Calculated properties

Calculations on the (110) surface of tetragonal Mn₂FeNi in P4mm, tetragonal (thickness t = 3.5 Å) with PET-OMat-S (machine-learned potential) yield an E_surf of 2.4 J/m2. With PET-OMat-S (machine-learned potential), we obtain for the (110) surface of L10 NiFe in P4/mmm (14.0 Å film) an E_surf of 2.5 J/m2. Calculations on the (112̄0) surface of rhombohedral ordered ZnS₀.₅Te₀.₅ in R3m, rhombohedral (thickness t = 4.0 Å) with PET-OMAD-S (machine-learned potential) yield an E_surf of 0.2 J/m2. Calculations on the (110) surface of MoB4 in Immm (10.1 Å film) with r2SCAN meta-GGA yield an E_surf of 2.1 J/m2. With PBE+D3(BJ), we obtain for the (11-20) surface of CsRbH2 in R-3m (8.8 Å film) an E_surf of 0.3 J/m2. Calculations on the (001) surface of vanadium(IV) oxide(R) (thickness t = 7.1 Å) with DFT (PBE) yield an E_surf of 1.2 J/m2. With r2SCAN meta-GGA, we obtain for the (112̄0) surface of rhombohedral LiCrSSe in R3m, rhombohedral (thickness t = 3.6 Å) (remark: doubtful: it includes the strain energy of another functional's geometry) an E_surf of 0.7 J/m2. With PBEsol+D3, we obtain for the (110) surface of rock-salt BaSe in Fm-3m (13.9 Å film) (remark: doubtful: it includes the strain energy of another functional's geometry) an E_surf of 0.8 J/m2. With DFT-LDA, we obtain for the (112̄0) surface of trigonal ordered Mg₀.₅Zn₀.₅S₀.₅Se₀.₅ in P3m1, trigonal (thickness t = 4.0 Å) (remark: doubtful: it includes the strain energy of another functional's geometry) an E_surf of 0.4 J/m2. Calculations on the (110) surface of cubic Ta₂MoCo in Fm3̄m, cubic (thickness t = 4.4 Å) with EAM (force field) yield an E_surf of 2.0 J/m2. Calculations on the (112̄0) surface of hexagonal ordered Ta₀.₅Nb₀.₅N in P6̄m2, hexagonal (thickness t = 8.8 Å) with DFT (PBEsol) yield an E_surf of 3.3 J/m2. With PET-OMat-S (machine-learned potential), we obtain for the (010) surface of TiSi in Cmmm (8.4 Å film) an E_surf of 1.0 J/m2. With DFT (PBE), we obtain for the (110) surface of B2 TaW (thickness t = 11.5 Å) an E_surf of 2.8 J/m2. With DFT (PBE), we obtain for the (101̄0) surface of trigonal Al₂GaB₃N₃P₃ in P31m, trigonal (thickness t = 4.8 Å) an E_surf of 1.3 J/m2. With EAM (force field), we obtain for the (10-10) surface of Al2Cu in P-3m1 (12.5 Å film) an E_surf of 1.2 J/m2. With DFT (PBE), we obtain for the (112̄0) surface of rhombohedral ordered In₀.₅Al₀.₅As₀.₅Sb₀.₅ in R3m, rhombohedral (thickness t = 8.7 Å) an E_surf of 0.3 J/m2.